Simulation summary

According to PBEsol+D3(BJ), monoclinic Cd₆Hg₃Se₂Te₈Zn (Pm) (remark: doubtful: it includes the strain energy of another functional's geometry) has a mixing enthalpy with respect to R3m Cd₃Hg₂SeTe₄ and R3m Cd₃Zn₂SeTe₄ of 0.981 meV per atom.